compound & symmetry & functional & electronic contribution to the dielectric constant from r2SCAN & experimental value \\
\hline
SbAsSeS$_{2}$ & P2$_{1}$/c, No. 14 & r²SCAN & 8.06 & - \\
PtGe$_{2}$Si$_{3}$As$_{2}$ & P$\bar{1}$, No. 2 & r²SCAN & 21.61 & - \\
KBaGaTeO$_{6}$ & F$\bar{4}$3m, No. 216 & r²SCAN & 4.72 & - \\
ScSbS3 & P21/m & r²SCAN & 8.15 & - \\
MgCd$_{2}$ZnSe$_{4}$ & I$\bar{4}$, No. 82 & r²SCAN & 5.78 & - \\
Ge$_{3}$SiO$_{8}$ & P3$_{1}$21, No. 152 & r²SCAN & 2.79 & - \\
RaS & Cmcm, No. 63 & r²SCAN & 5.03 & - \\
HfW$_{2}$N$_{4}$ & Pbcn, No. 60 & r²SCAN & 12.07 & - \\
TiS3 & P21/m & r²SCAN & 9.71 & - \\
Zn$_{3}$Al$_{2}$Sb$_{2}$Te$_{3}$ & C2, No. 5 & r²SCAN & 8.96 & - \\
CaMgTeSe & P2$_{1}$/m, No. 11 & r²SCAN & 6.11 & - \\
HgPdO$_{2}$ & P2$_{1}$/c, No. 14 & r²SCAN & 8.47 & - \\
LiCdAl$_{3}$As$_{4}$ & P$\bar{4}$3m, No. 215 & r²SCAN & 8.73 & - \\
BaCaH$_{4}$ & P2$_{1}$/m, No. 11 & r²SCAN & 4.14 & - \\
Mg$_{16}$ReAs$_{7}$N$_{24}$ & Pm, No. 6 & r²SCAN & 4.63 & - \\
Ga$_{2}$O$_{3}$ & P$\bar{3}$m1, No. 164 & r²SCAN & 3.85 & Ga2O3 (β, C2/m): electronic permittivity 3.57 \\